DFT (r2SCAN) predicts that N substituting for O in a stack of amorphous ZrO$_{2}$ sandwiched between TiN(001) electrodes, with 5.2 nm⁻² of excess O (2.0 Å from the outermost electrode layer at interface 1, site with 1 Ti + 2 Zr nearest neighbours, areal density 8.6×10¹³ cm⁻²) (remark: one site in one model; only its sign was checked against measurements) has a change in n-type Schottky barrier height, ΔSBH_n (positive with rising EWF) of 0.11 eV.

LAK gives the Al_Hf substitution in the TiN(001)/amorphous HfO$_{2}$/TiN(001) sandwich containing 5.2 extra O per nm² (3.1 Å from the electrode's outer plane at interface 1, in the amorphous HfO2, at a site bonded to 1 N + 7 O, 8.6×10¹³ per cm²) (remark: one site in one model; the defect moves or rebonds away from this site; includes a wider rearrangement of the stack; only its sign was checked against measurements) a change in n-type Schottky barrier height, ΔSBH_n (positive with rising EWF) of 0.08 eV.

DFT-PBEsol gives N_O in orthorhombic Hf$_{0.5}$Zr$_{0.5}$O$_{2}$ between TiN(111) electrodes with 5.6 extra O per nm² (1.3 Å from the outermost electrode layer at interface 2, site with 3 Ti + 1 Zr nearest neighbours, areal density 6.3×10¹³ cm⁻²) (remark: one site in one model; the oxide holds a little charge at the Fermi level; only its sign was checked against measurements) a change in n-type Schottky barrier height, ΔSBH_n (positive with rising EWF) of 0.06 eV.